Computed values

one-shot HSE06 on r²SCAN+rVV10 orbitals and geometries gives an isolated slab with 8 metal-atom layers built from bulk ferroelectric Pca21 HfO₂ in the (110) orientation (polar axis [001], Cl-substituted surfaces, 1 O per 36 Å² on each face exchanged for 2 Cl apiece) (remark: this method missed its lab check; the k-mesh can miss a band edge) an E_vac − E_VBM(bulk) averaged over both surfaces of 9.64 eV.

one-shot HSE06 on r²SCAN+rVV10 orbitals and geometries predicts that an isolated slab with 5 metal-atom layers built from bulk ferroelectric Pca21 Hf₀.₅Zr₀.₅O₂ in the (111) orientation (polar c axis, alternating Hf/Zr planes, 2 × (F⁻ added to the positive face, O → F on the negative face) per 45 Å² surface cell) (remark: this method missed its lab check; it may have no barrier to the lower form; only metastable; the k-mesh can miss a band edge) has a depth of the bulk valence band maximum below the vacuum level of the positive polar face of 7.46 eV and an IE from the bulk valence band edge (P⁻ face) of 7.34 eV.

HSE06 on r²SCAN+rVV10 geometries gives an isolated slab with 6 metal-atom layers built from bulk ferroelectric Pca21 ZrO₂ in the (001) orientation (polar axis ∥ c, biaxial strain ε = +3%, 1 × (OH⁻ on the +P face, H⁺ on the −P face) added per 28 Å² surface cell) (remark: this method missed its lab check; sensitive to the arrangement of H; the k-mesh can miss a band edge) a depth of the bulk valence band maximum below the vacuum level of the positive polar face of 7.54 eV and an IE from the bulk valence band edge (P⁻ face) of 7.00 eV.